First-principles data

| Formula | Symmetry | Case | Functional | Remark | Result |
|---|---|---|---|---|---|
| orthorhombic tungsten nitride W₃N₈ | No. 65 | in the unit cell of W₃O₈ | DFT-PBE | - | density of states within about 0.4 eV of the Fermi energy 0.720 states/eV per atom |
| Nb5V2C3N4 | Imm2 | -2.4% biaxial strain in the (001) plane | DFT-PBEsol | - | density of states within about 0.4 eV of the Fermi energy 0.514 states/eV per atom; total energy per atom referenced to zero strain 21.86 meV atom⁻¹; mean in-plane normal stress in the tension-positive convention -14.31 GPa |
| tetragonal lithium strontium niobium sulfide Li₂SrNb₂S₇ | No. 139 | - | DFT-PBEsol | - | density of states within about 0.4 eV of the Fermi energy 0.232 states/eV per atom |
| Si8C7Ge | Pm | +2% biaxial strain in the (100) plane, other dimensions held | PBE+D3 | - | density of states within about 0.4 eV of the Fermi energy 0.078 states/eV per atom |
| monoclinic niobium titanium oxide NbTi₃O₈ | No. 10 | - | RPBE | doubtful | density of states within about 0.4 eV of the Fermi energy 0.343 states/eV per atom |
| monoclinic zirconium platinum nickel silicide Zr₂PtNiSi₂ | No. 11 | - | DFT-PBEsol | - | density of states within about 0.4 eV of the Fermi energy 0.414 states/eV per atom |
| tetragonal iron zinc telluride FeZnTe₂ | No. 115 | uniaxially strained by +3.6% along [110] | DFT-PBE | doubtful | density of states within about 0.4 eV of the Fermi energy 0.732 states/eV per atom |
| hexagonal MoMnCdAl₉ intermetallic | No. 187 | - | DFT-PBE | - | density of states within about 0.4 eV of the Fermi energy 0.488 states/eV per atom; DOS spin polarization near EF -12.77 %; largest local magnetic moment (spin contribution) 1.252 Bohr magnetons |
| rhombohedral Zr₇Co₆ intermetallic | No. 166 | in the unit cell of Nb₇Co₆ | DFT-PBEsol | - | density of states within about 0.4 eV of the Fermi energy 0.884 states/eV per atom |
| orthorhombic ordered W₀.₂₅Mo₀.₇₅O₂ | No. 65 | - | DFT-PBEsol | - | density of states within about 0.4 eV of the Fermi energy 0.288 states/eV per atom |
| LiCo2 | P63/mmc | spins ferromagnetic | DFT (LDA) | - | density of states within about 0.4 eV of the Fermi energy 1.008 states/eV per atom; DOS spin polarization near EF -56.52 %; largest local magnetic moment (spin contribution) 1.592 Bohr magnetons |
| MnFe2Pt3Ni6 | Pmm2 | - | LAK | - | density of states within about 0.4 eV of the Fermi energy 0.422 states/eV per atom; DOS spin polarization near EF -36.47 %; largest local magnetic moment (spin contribution) 3.838 Bohr magnetons |
| trigonal Ta₂HfNbCo₆Ge₂ | No. 156 | - | DFT-PBEsol | - | density of states within about 0.4 eV of the Fermi energy 1.113 states/eV per atom |
| trigonal PbSi₇C₄Ge₄ | No. 156 | under 2.5 GPa pressure | DFT-PBE | - | density of states within about 0.4 eV of the Fermi energy 0.265 states/eV per atom |
| orthorhombic indium gold oxide InAuO | No. 67 | under 9 GPa pressure | SCAN | - | density of states within about 0.4 eV of the Fermi energy 0.142 states/eV per atom |
| orthorhombic palladium monosilicide | No. 59 | - | DFT-PBE | - | density of states within about 0.4 eV of the Fermi energy 0.242 states/eV per atom |
| HfZrV2S8 | P2/m | no spin | DFT (LDA) | doubtful | density of states within about 0.4 eV of the Fermi energy 0.580 states/eV per atom |
| hexagonal Ti₂Mo₂C₃Si | No. 194 | -2.4% biaxial strain in (0001), no Poisson relaxation | DFT-PBE | - | density of states within about 0.4 eV of the Fermi energy 0.449 states/eV per atom; total energy per atom referenced to zero strain 24.21 meV atom⁻¹; mean in-plane normal stress in the tension-positive convention -14.50 GPa |
| orthorhombic Co₇FeNi₈ intermetallic | No. 69 | - | DFT (LDA) | - | density of states within about 0.4 eV of the Fermi energy 1.231 states/eV per atom; DOS spin polarization near EF -64.26 %; largest local magnetic moment (spin contribution) 2.645 Bohr magnetons |
| trigonal ordered NbS₁.₅Se₀.₅ | No. 164 | - | DFT (r2SCAN) | doubtful | density of states within about 0.4 eV of the Fermi energy 0.669 states/eV per atom |
| ReSeO6 | P6/mmm | at 4.5 GPa | r²SCAN+rVV10 | doubtful | density of states within about 0.4 eV of the Fermi energy 0.201 states/eV per atom |
| trigonal Si₆CGe₅ | No. 156 | under 2 GPa pressure | DFT-PBEsol | - | density of states within about 0.4 eV of the Fermi energy 0.085 states/eV per atom |
| NiCo2S4 | Fd-3m | -0.75% biaxial strain in the (001) plane | DFT-PBEsol | - | density of states within about 0.4 eV of the Fermi energy 0.512 states/eV per atom; total energy per atom referenced to zero strain 1.365 meV atom⁻¹; mean in-plane normal stress in the tension-positive convention -1.949 GPa |
| ZrTi3Si8 | Cm | - | RPBE | - | density of states within about 0.4 eV of the Fermi energy 0.275 states/eV per atom |
| NaMo6Se8 | R-3 | at 8 GPa | r²SCAN+rVV10 | - | density of states within about 0.4 eV of the Fermi energy 0.488 states/eV per atom |
| trigonal lead silicide PbSi₂ | No. 156 | in the unit cell of SnSi₂ | DFT (LDA) | - | density of states within about 0.4 eV of the Fermi energy 0.128 states/eV per atom |
| trigonal NiCu₇In₄ intermetallic | No. 164 | under 8 GPa pressure | DFT-PBEsol | - | density of states within about 0.4 eV of the Fermi energy 0.251 states/eV per atom |
| HfFe6Ga6 | Immm | - | DFT (LDA) | - | density of states within about 0.4 eV of the Fermi energy 0.688 states/eV per atom; DOS spin polarization near EF -27.60 %; largest local magnetic moment (spin contribution) 1.601 Bohr magnetons |
| MoReS3Se | P-6m2 | - | PBE+D3(BJ) | - | density of states within about 0.4 eV of the Fermi energy 0.386 states/eV per atom |
| hexagonal Sr₅Bi₃ intermetallic | No. 193 | uniaxially strained by +2.25% along [11̄00] | DFT (r2SCAN) | - | density of states within about 0.4 eV of the Fermi energy 0.277 states/eV per atom |
| PtCrO2 | C2/m | - | WC | - | density of states within about 0.4 eV of the Fermi energy 0.190 states/eV per atom; largest local magnetic moment (spin contribution) 2.454 Bohr magnetons |
| orthorhombic ordered Si₁.₅Ge₀.₅C | No. 36 | - | PW91 | doubtful | density of states within about 0.4 eV of the Fermi energy 0.204 states/eV per atom |